r2SCAN predicts that cubic B6 Th1 (Pm-3m) (ε_biax = -1.6% in the (001) plane) (remark: without LO-TO splitting) has a highest optical phonon frequency at Γ of 1386 cm⁻¹.